DFT results

We ran optB88-vdW//r2SCAN+rVV10 on the reaction N-H* + MoCl5 → N-MoCl4* + HCl on aminated (001) facet of monoclinic HfO<sub>2</sub> with bridge sites occupied by NH<sub>2</sub> at 3.8 groups/nm² and OH at 3.8 groups/nm² (1.06 nm² supercell) (remark: not checked against measurements; other bonds change too; the slab has a lower form) and found that its reaction energy from the separated reactants to the adsorbed products is -2.16 eV, its energy of the separated products relative to the separated reactants is -1.58 eV and its E<sub>des</sub> of the gaseous product is 0.58 eV. We ran rev-vdW-DF2//r2SCAN+rVV10 on the reaction AlH3(NMe3) → AlH2(NMe3)* + H* (AlH3(NMe3) = trihydrido(trimethylamine)aluminium) at a full inhibitor layer of butanethiol (bound by BuSH → C4H9S* + ½ H2; 5.7 per nm²) on bare Ru(0001) slab (1.57 nm² supercell) (remark: not checked against measurements; other bonds change too; the inhibitors move aside, over an unknown barrier) and found that its reaction energy from the separated reactants to the adsorbed products is 0.12 eV. We ran r2SCAN+rVV10 on the reaction O-H* + HfCl4 → O-HfCl3* + HCl at a full inhibitor layer of trimethoxy(propyl)silane (bound by Si(nPr)(OMe)3 + H* → SiC5H13O2* + CH4O; 2.0 per nm²), less one molecule per cell, on OH-terminated a-WO<sub>3</sub> (4.1 OH/nm²) as a model for tungsten native oxide (1.46 nm² supercell) (remark: not checked against measurements; one patch of a glass that a learned potential made; other bonds change too) and found that its reaction energy from the separated reactants to the adsorbed products is -0.84 eV and its energy of the separated products relative to the separated reactants is -0.40 eV. When the reaction [CHO2]* + Mo(CO)6 → [CHO2]Mo(CO)5* + CO at a full inhibitor layer of HCOOH (bound by HCOOH → CHO2* + ½ H2; 5.6 per nm²), less one molecule per cell, on clean TiN (100) facet (1.78 nm² supercell) is calculated with optB88-vdW//r2SCAN+rVV10 (remark: not checked against measurements), the reaction energy from the separated reactants to the adsorbed products is 0.19 eV and the energy of the separated products relative to the separated reactants is 0.46 eV. When the reaction N-H* + MoCp2H2 → N-MoH(C5H5)2* + H2 (MoCp2H2 = bis(cyclopentadienyl)dihydridomolybdenum) at a full inhibitor layer of acetic acid (bound by AcOH + NH2* → C2H3O2* + NH3; 4.3 per nm²), less one molecule per cell, on a-Si<sub>3</sub>N<sub>4</sub> with 4.3 NH<sub>2</sub>/nm² and 4.3 NH/nm² (1.16 nm² supercell) is calculated with rev-vdW-DF2//r2SCAN+rVV10 (remark: not checked against measurements; its edge-sharing tetrahedra may be unusually reactive; one patch of a glass that a learned potential made; the slab has a lower form), the reaction energy from the separated reactants to the adsorbed products is 0.89 eV and the energy of the separated products relative to the separated reactants is 0.97 eV. When the reaction Ru(EtCp)2 → C14H17Ru* + H* (by C-H scission; Ru(EtCp)2 = bis(ethylcyclopentadienyl)ruthenium) at a full inhibitor layer of 1-hexene (bound by BuCHCH2 → C6H11* + ½ H2; 2.7 per nm²) on bare Cu(111) (1.48 nm² cell) is calculated with r2SCAN+rVV10 (remark: not checked against measurements), the reaction energy from the separated reactants to the adsorbed products is -0.03 eV. We ran rev-vdW-DF2//r2SCAN+rVV10 on the reaction Si(NCO)4 → Si(NCO)3* + NCO* at a full inhibitor layer of butanethiol (bound by BuSH → C4H9S* + ½ H2; 5.9 per nm²), less one molecule per cell, on bare Mo(110) slab (1.54 nm² supercell) (remark: not checked against measurements; the inhibitors move aside, over an unknown barrier) and found that its reaction energy from the separated reactants to the adsorbed products is -0.70 eV. We ran RPBE//r2SCAN+rVV10 on the reaction C3H7O* + H2 → iPrOH + H* at a full inhibitor layer of isopropanol (bound by iPrOH → C3H7O* + ½ H2; 4.0 per nm²) on bare W(110) slab (1.48 nm² supercell) (remark: r2SCAN+rVV10 missed its lab check on layers' densities and losses) and found that its reaction energy from the separated reactants to the adsorbed products is 0.26 eV, its energy of the separated products relative to the separated reactants is -0.66 eV and its E<sub>des</sub> of the gaseous product is -0.92 eV.